DFT results

DFT-r2SCAN gives the (001) surface of rock-salt RbCl (Fm-3m) (6.7 Å film) an ionization potential of 6.3 eV.